Calculated properties

Calculations on the Al(CH3)2Cl2* + TiCl3* → Ti(CH3)Cl3* + Al(CH3)Cl2* step on the (110) surface of Al3Ti with Al termination with r2SCAN+rVV10//rev-vdW-DF2 (remark: this method puts whole depositions too far uphill; may include the slab's own magnetism) yield a ΔE_rxn (species adsorbed separately) of -0.72 eV. With r2SCAN+rVV10//rev-vdW-DF2, we obtain for the reaction CH2NH* → CHNH* + H* on Al-terminated Ni2Al3(10-11) (remark: not checked against measurements) a ΔE_rxn (species adsorbed separately) of -0.18 eV.